{"compound": "clean Si(001)-(2×1) surface, εxx = εyy = +3.0%", "system": "reaction BH3(g) → BH2* + H* (dissociative adsorption) at the two atoms of one dimer (bare Si and bare Si), 2.51 nm² simulation cell", "method": "r²SCAN+rVV10", "length of the new B-Si bond in the product [Å]": 1.95, "length of the new H-Si bond in the product [Å]": 1.50}